* ScSbSe in #129, dilute-limit Mn incorporation: DFT-r2SCAN (remark: it replaces Sc) E_sol at the solubility limit 0.37 eV, change in volume on solute incorporation -0.1 Å³ per solute atom, μ_solute 4.3 μ_B
* V₆C₅ in #151: DFT-r2SCAN closest V–C contact distance 1.91 Å
* Ba2TiS4 in Pnma, interstitial Ti: r2SCAN+rVV10 with HSE06 band edges (remark: From another starting structure this defect rearranged the whole cell, so a lower form exists, its energies are upper limits, and its levels may be wrong) E_ZPL (electron capture, initial charge +3) 1.74 eV, relaxation energy for electron capture in charge state +3 0.43 eV, mean energy of the phonons coupled to electron capture by a center of charge +3 33 meV, lower bound on the electron–phonon coupling strength (Huang–Rhys S) for electron capture at defect charge +3 12.9, classical barrier height E_b for radiationless electron capture at defect charge +3 1.01 eV, vertical emission energy for radiative electron capture by the +3 state 1.32 eV
* Cd₄Te₃Se in #25, (010) face, outermost layer CdTe, subsurface CdTe and CdTe, from the bulk band edges: r2SCAN+rVV10 electron affinity (EA) 4.53 eV
* CuGeSe₃ in #11: r2SCAN+rVV10 exfoliation energy 21.3 meV/Å^2, E_exfol/atom 105 meV/atom, single-layer electronic density of states at the Fermi energy 0.23 per eV per atom, work function difference ΔΦ between the two faces of the monolayer 0.27 eV, monolayer thickness between outermost atomic centers 3.09 Å
* La₃SbS₆ in #36, F_{S}, 8b (0.16 0.02 0.29), allowed μ_i giving the lowest defect E_form: r2SCAN+rVV10 with HSE06 band edges (remark: further charges may be stable) defect formation energy at mid-gap 1.18 eV
* fresnoite-type Ba₂TiGe₂O₈ in #100, (110) face, outermost layer a half layer of O, subsurface Ba, from the bulk band edges: DFT-HSE06 VBM depth below vacuum 7.01 eV
* SbTeSe₃ in #11, (110) face, outermost layer Se, subsurface 2 Se: r2SCAN+rVV10 perpendicular relaxation of the outermost selenium atoms away from the slab's central plane -0.14 Å
* IrSbAs in #14, V_{Sb}: r2SCAN with HSE06 band edges (remark: further charges may be stable) acceptor ionization energy (-/0) 0.64 eV, (-/0) charge transition level below the CBM 0.64 eV, (2-/-) charge transition level above the VBM 0.96 eV, (2-/-) charge transition level below the CBM 0.31 eV
* Ti₄TaC₅ in #87, (100) face, outermost layer TiC, subsurface TiC and TaC: DFT-r2SCAN perpendicular relaxation of the outermost carbon atoms away from the slab's central plane -0.01 Å, perpendicular relaxation of the outermost titanium atoms away from the slab's central plane -0.09 Å
* AlGeP in #156, Hᵢ, defect formation energy minimized over growth conditions: r2SCAN with HSE06 band edges defect formation energy at mid-gap 1.60 eV
* Sr₄SeS₃ in #12, electron trapped by its own lattice distortion: r2SCAN+rVV10 (remark: no self-trapped carrier was found) self-trapping energy E_ST 0.00 eV
* calcite (CaCO₃), (10-11) face, outermost layer a half layer of CaO₂, subsurface CO, from the bulk band edges: DFT-r2SCAN VBM depth below vacuum 6.34 eV
* molybdenite (MoS₂) in #194, Pᵢ, defect formation energy minimized over growth conditions: r2SCAN+rVV10 with HSE06 band edges defect formation energy at mid-gap 2.87 eV
* rutile SnO₂ in #136, (Ga_{Sn} + Ga_{Sn}) complex: DFT-HSE06 (remark: the host may rearrange around Ga_Sn–Ga_Sn(+1)) complex binding energy (p-type limit, E_F = E_v, energy cost of separating the pair) -0.08 eV
* BaY₄Si₅O₁₇ in #11, La_{Ba}: r2SCAN with HSE06 band edges zero-phonon transition energy for hole capture by the q = 0 defect 5.73 eV, reorganization energy for hole capture by the q = 0 defect 1.23 eV, avg. phonon energy (h⁺ capture at q = 0) 62 meV, lower limit of the Huang-Rhys parameter for hole capture at q = 0 19.8, classical barrier ΔE_b for non-radiative hole capture in the 0 charge state 4.09 eV, free-to-bound emission peak (radiative hole capture, initial q = 0) 4.49 eV